Simulation summary

rock-salt SmS in Fm-3m, cubic, 4f electrons in the valence by BLYP → net magnetic moment μ 2.96 Bohr magnetons per atom